Simulation summary

single O<sub>2</sub> molecule in an interstitial position in amorphous In<sub>2</sub>O<sub>3</sub>
functional: HSE06 (relaxed in HSE06)
remark: a learned potential made the glass; not checked against measurements, and a related check on crystals missed
standard deviation over sites beside voids of the effective correlation energy U: 0.56 eV

an interstitial O2 molecule in amorphous Ga2O3
functional: HISS
remark: a learned potential made the glass; not checked against measurements, and a related check on crystals missed
standard deviation over sites beside voids of the effective correlation energy U: 0.62 eV

interstitial O<sub>2</sub> in amorphous In-Zn-O (In:Zn = 5:1)
functional: HSE
remark: a learned potential made the glass; not checked against measurements, and a related check on crystals missed
standard deviation over sites beside voids of the effective correlation energy U: 0.39 eV

an interstitial O2 molecule in amorphous In-Ga-Zn oxide (In:Ga:Zn = 2:1:2)
functional: HSE
remark: a learned potential made the glass; not checked against measurements, and a related check on crystals missed
standard deviation over sites beside voids of the effective correlation energy U: 0.17 eV

interstitial O<sub>2</sub> in amorphous In-Ga-O (In:Ga = 1:1)
functional: HSE
remark: a learned potential made the glass; not checked against measurements, and a related check on crystals missed
standard deviation over sites beside voids of the effective correlation energy U: 0.53 eV

an interstitial O2 molecule in amorphous In-Ga-Zn oxide (In:Ga:Zn = 3:2:1)
functional: HISS
remark: a learned potential made the glass; not checked against measurements, and a related check on crystals missed
standard deviation over sites beside voids of the effective correlation energy U: 0.46 eV

(O<sub>2</sub>)_i in amorphous In–Ga–Zn–O (In:Ga:Zn = 1:1:4)
functional: DD-PBE0
remark: a learned potential made the glass; not checked against measurements, and a related check on crystals missed
standard deviation over sites beside voids of the effective correlation energy U: 0.34 eV

an interstitial O2 molecule in amorphous InGaZnO4 (cooled at 270 K/ps)
functional: HSE06 (relaxed in HSE06)
remark: a learned potential made the glass; not checked against measurements, and a related check on crystals missed
standard deviation over sites beside voids of the effective correlation energy U: 0.38 eV